DFT results

formula & space group & functional & DOS(EF) [per eV per atom] \\
\hline
RhIrIn4 & No. 123 & r2SCAN meta-GGA & 0.44 \\
Nb5As3 & No. 62 & r2SCAN meta-GGA & 0.52 \\
Sc3CS2 & No. 71 & r2SCAN meta-GGA & 0.28 \\
YMg4Ag5 & No. 123 & r2SCAN meta-GGA & 0.36 \\
La2RhAg2 & No. 12 & r2SCAN meta-GGA & 0.57 \\
La5ScMg4 & No. 123 & r2SCAN meta-GGA & 0.99 \\
Mg4NiIn & No. 71 & r2SCAN meta-GGA & 0.29 \\
CaLaPdSi2 & No. 12 & r2SCAN meta-GGA & 0.47 \\